DFT results

initially bare Al(100), then modified (added Cl: 3.1 per nm²), recoil ejection of AlCl from the surface, kick along the outward normal to the group fragment of 1 Al and 1 Cl as a whole, which has 1 Al-Al and 2 Al-Cl bonds to the surface and whose Al lies 1.87 Å below the highest atom, 1.27 nm² cell at 0 K by r2SCAN → avg. Bader charge (bonded Cl neighbors, pre-kick) -0.87 e
initially bare Mo(110), then modified (added Cl: 7.2 per nm²), recoil ejection of MoCl from the surface, kick along the outward normal to the group MoCl as a whole with ligands that it shared with its neighbours, which has 10 Mo-Mo, 1 Mo-Cl and 2 Cl-Mo bonds to the surface and whose Mo lies 1.90 Å below the highest atom, 0.84 nm² cell at 0 K by r2SCAN → avg. Bader charge (bonded Cl neighbors, pre-kick) -0.58 e, avg. Bader charge (bonded Mo neighbors, pre-kick) 0.16 e